{"formula": "CH2OH* fragmentation step giving CH2* + OH* on an Mo(110) slab", "xc": "rev-vdW-DF2", "stretched C-O bond length in the TS geometry (bond breaking) [Å]": 1.73, "magnitude of the imaginary frequency at the transition state in the rigid-slab approximation [cm⁻¹]": 396, "total net Bader charge of the adsorbed species in the TS geometry [e]": -0.72, "ZPE correction to Ea,fwd [eV]": -0.07}
{"formula": "amorphous 1:1:4 indium-gallium-zinc oxide", "case": "O atom (bonded to 2 In and 1 Zn; 3.78 Å from the defect) at interstitial H (charge +1; as a hydroxyl; nearest metals Zn at 2.3 Å, Zn at 2.4 Å, Zn at 2.5 Å, Zn at 2.6 Å and In at 2.7 Å)", "xc": "LAK on r2SCAN geometries", "remark": "such values missed their lab check; a learned potential made the glass", "NQCC C_Q for ¹⁷O [MHz]": 4.91}
{"formula": "the third transition state in the aqueous cleavage of the Si-N bond of Si(NHSiH3)3-NH2 (a cluster model of silicon nitride) by OH⁻", "case": "3 further explicit waters, etchant at 1 mol/L, associative path; at this point: Si-N breaks and H transfer", "xc": "ωB97M-V/SMD//B3LYP-D4", "WBI of the Si–N bond to the leaving group": 0.30, "intrinsic atomic orbital (IAO) charge on the Si center [e]": 1.71, "net atomic charge of the leaving N from IAO population analysis [e]": -0.77}
{"formula": "amorphous In-Ga-Zn oxide (In:Ga:Zn = 2:2:1)", "case": "Ga atom (neighbours O at 1.87, 1.88, 1.88 and 1.88 Å; H at 1.92 Å; nearest metal Zn at 3.02 Å; 1.92 Å from the defect) at interstitial H (charge 0; as H on metal; nearest metals Zn at 1.7 Å, Ga at 1.9 Å, In at 2.9 Å, Ga at 3.1 Å and In at 3.1 Å)", "xc": "HSE06 on r2SCAN geometries", "remark": "a learned potential made the glass; the structure isn't a minimum in HSE06; this form is never the stable one in HSE06", "s-like net spin within the atom's PAW radius [electrons]": -0.007, "p-orbital spin population in the atom's PAW sphere [electrons]": -0.003, "d contribution to the atomic spin moment inside the PAW sphere [electrons]": 0.013}
{"formula": "amorphous 10:1:1 indium-gallium-zinc oxide", "case": "In atom (bonded to 4 O; 3.06 Å from the defect) at an O vacancy (charge 0; the missing O was bonded to 3 In; nearest metals In at 1.8 Å, In at 2.3 Å, In at 2.3 Å, In at 3.1 Å and In at 3.6 Å)", "xc": "LAK on r2SCAN geometries", "remark": "such values missed their lab check, which had only other elements; a learned potential made the glass; it may ionize in a larger cell", "¹¹⁵In quadrupolar coupling constant C_Q [MHz]": 184}
{"formula": "diamond cubic silicon", "sg": "Fd-3m, cubic", "case": "Hf_i, most favourable atomic arrangement for each defect charge", "xc": "DD-r2SCAN", "remark": "the spin is unsure", "minimum principal component of the elastic dipole tensor for q = 0 (positive = expansive) [eV]": 6.8, "P2 (q = 0), elastic dipole tensor eigenvalue with P1 ≤ P2 ≤ P3 (positive for expansion) [eV]": 7.1, "largest principal value of the elastic dipole tensor in charge state 0 (positive for lattice expansion) [eV]": 7.1}
{"formula": "gaseous InMe2(OAc)", "case": "name: (acetato)dimethylindium", "xc": "PBE0-D3(BJ)//ωB97X-D3(BJ)", "remark": "not checked against measurements", "vertical ionization energy [eV]": 9.45, "adiabatic ionization energy [eV]": 8.50, "adiabatic EA with rearrangement of the anion [eV]": 0.26, "VDE of the anion after isomerisation [eV]": 1.74}
{"formula": "carbon (C)", "sg": "Fd-3m, cubic", "case": "Se_C, most favourable atomic arrangement for each defect charge", "xc": "DD-r2SCAN", "Ω_rel for q = +2 with EF at the valence-band maximum [Å³]": 11.3, "relaxation volume at charge +2, Fermi level at the bottom of the conduction band [Å³]": 13.1, "sensitivity of the defect formation energy to biaxial tensile strain in the (001) plane, charge state +2, electron chemical potential at the VBM [meV/%]": -591, "strain coefficient of the formation energy for uniaxial stress along [110], tension positive, charge state q = +2, EF = VBM [meV/%]": -293}
{"formula": "pyrrole adsorbed on β-Si3N4(0001) with 6.0 NH2 and 6.0 NH per nm²", "case": "molecular adsorption, coverage 0.67 nm⁻²", "xc": "r2SCAN+rVV10", "remark": "not checked against measurements", "adsorption energy (negative if bound) [eV]": -0.56}
{"formula": "N-doped Σ5 (001) twist grain boundary of fcc Cu", "case": "interstitial segregant, 1.56 atoms/nm² of boundary", "xc": "PBEsol + Landauer transport", "remark": "the same calculation in r2SCAN missed its lab check on pure metals' clean boundaries; may not be converged", "change in specific resistance relative to the clean grain boundary [fΩ m²]": 0.138, "AR [fΩ m²]": 0.298, "average electron reflection coefficient [%]": 24.9, "G/A (Landauer) [×10¹⁵ S/m²]": 0.8339}
{"formula": "gas-phase dissociation BCl3(NCMe) → BCl3 + MeCN", "case": "NCMe: acetonitrile", "xc": "PBE0-D3(BJ)//ωB97X-D3(BJ)", "remark": "not checked against measurements", "ΔE_diss(0 K) [eV]": 0.40}
{"formula": "wurtzite-structure Al0.83Sc0.17N with 8.33% of its cation sites occupied by La", "case": "zero pressure, one Al36Sc8La4N48 SQS, single-domain state", "xc": "HSE", "remark": "the same calculation in r2SCAN+rVV10 missed its lab check", "d33 [pm/V]": 12.7, "d31 [pm/V]": -4.9, "d15 [pm/V]": -4.7, "effective d33,f of a film clamped by its substrate, along c [pm/V]": 8.17}